Calculated properties

- Ge3Si2 [R-3m, No. 166], biaxial ε_∥ = +1.5%, (0001) plane: PET-OMAD-S (machine-learned potential) average volume per atom 22.0 Å^3/atom